Crystal  Space group  Functional  Result
Mo2Zn9Al3  #164  r²SCAN  average QTAIM atomic volume of Mo 22.2 Å³; average QTAIM atomic volume of Zn 15.7 Å³; average QTAIM atomic volume of Al 11.9 Å³
ScZr3Al8  #156  r²SCAN  main component Vzz of the EFG tensor at Sc -0.91 ×10²¹ V/m²; asymmetry parameter of the electric field gradient at Sc 0.00; absolute value of eQV_zz/h at the scandium nucleus 4.84 MHz; highest ν_NQR(Sc) 1.04 MHz
Y2Pd4InSn  #164  r²SCAN  Drude plasma frequency 4.95 eV; RMS Fermi velocity 5.76 ×10⁵ m/s; interconnect figure of merit ρλ 12.5 ×10⁻¹⁶ Ω m²; plasma frequency along the direction where it is lowest 3.49 eV; maximum plasma frequency 5.53 eV; resistivity scaling figure of merit ρλ for the best axis 10.4 ×10⁻¹⁶ Ω m²
CoH2Br2  C2/m  r2SCAN+U+rVV10  average QTAIM atomic volume of Co 11.4 Å³; average QTAIM atomic volume of H 10.0 Å³; average QTAIM atomic volume of Br 32.7 Å³
La5Mo4O16  #1  r2SCAN+U  lanthanum 5d occupation number per atom 1.1; occupied La 5d band centre relative to the VBM -4.44 eV; lanthanum 4f occupation number per atom 0.2; occupied La 4f band centre relative to the VBM -3.40 eV; molybdenum 4d occupation number per atom 3.7; occupied Mo 4d band centre relative to the VBM -4.33 eV
Ni5RuGa6  #65  r²SCAN  volume-specific absorption cross-section σ_abs/V of a small sphere in H₂O (400–700 nm) 21 μm²/μm³; volume-specific absorption cross-section σ_abs/V of a small sphere in H₂O (700–1350 nm) 7.6 μm²/μm³
CaMnFeF6  #102  r2SCAN+U  electron effective mass m* 0.57 m_0
Sr2CoRhIn4  #38  r²SCAN  site-projected magnetic moment of Co 1.67 Bohr magnetons; site-projected magnetic moment of Rh -0.06 Bohr magnetons